Simulation summary

Crystal  Case  Theory  Remark  Nuclear quadrupole coupling constant C_Q of ¹⁷O [MHz]  EFG tensor asymmetry
amorphous InGaZnO4  O atom (bonded to 2 Ga and 1 Zn at 1.84 to 1.93 Å), defect-free, quenched sample 2  r2SCAN  such values missed their lab check; a learned potential made the glass  4.15  0.70